Computed values

r²SCAN run on thenardite-type Ag2SO4, -1% biaxial strain in the (100) plane finished: maximum distance from S to its first-shell neighbors = 1.484 Å, strain perpendicular to the (100) plane = 1.585 %
RPBE run on ZrVMoSi6 (P2) finished: density of states within about 0.2 eV of the Fermi energy = 0.365 states/eV per atom
GGA-PBEsol run on In2AlN3 (P3m1), -2% biaxial strain in the (10-10) plane finished: ΔE vs. the undeformed cell = 9.402 meV atom⁻¹, mean biaxial stress (tension positive) = -5.381 GPa
MACE-MPA-0 (machine-learned potential) run on orthorhombic ordered Ge0.5Si0.5O2 (C2221, No. 20), -1% biaxial strain in the (010) plane (remark: without LO-TO splitting) finished: ω_max(Γ) = 1060 cm⁻¹
r²SCAN run on tetragonal Sr3Hf2RuO9 (strontium hafnium ruthenium oxide) (P4/mmm, No. 123), on the lattice of Sr3Ti2RuO9 finished: mean nearest-neighbour (NN) spacing = 2.103 Å, mean bond length between the Hf site and its 6 nearest neighbours = 1.968 Å
r²SCAN run on monoclinic Ti3PtSi4 (titanium platinum silicide) (Pm, No. 6), -3% uniaxial strain along [001] finished: length of lattice vector a = 4.965 Å, unit-cell edge length b = 3.754 Å, cell parameter along the c axis = 6.264 Å, volumetric mass density = 6.418 g/cm^3, mean nearest-neighbour (NN) spacing = 2.476 Å, shortest Ti nearest-neighbour distance = 2.504 Å
PET-OMAD-S (machine-learned potential) run on tetragonal Cs2SiBrI5 (I4mm, No. 107) finished: bulk modulus K = 10 GPa
GFN1-xTB (tight binding) run on Al4P2AsSb (P-42m) (remark: without LO-TO splitting) finished: ω_max(Γ) = 392 cm⁻¹
r2SCAN+rVV10 run on GeBi3SbSe7 (P3m1) finished: calculated E_gap = 0.50 eV
LDA run on SnBiSbTe4, 2D slab finished: hole effective mass m_h* harmonically averaged over directions = 0.148 m_e
HSE06+D3(BJ) run on cubic LaHo3N4 (lanthanum holmium nitride) (Pm-3m, No. 221) finished: net spin moment = 1.50 μB/atom
LDA run on orthorhombic Sr2Mn2O5 (strontium manganese oxide) (Pbam, No. 55) (remark: not the ground state) finished: net spin moment = 0.89 μB/atom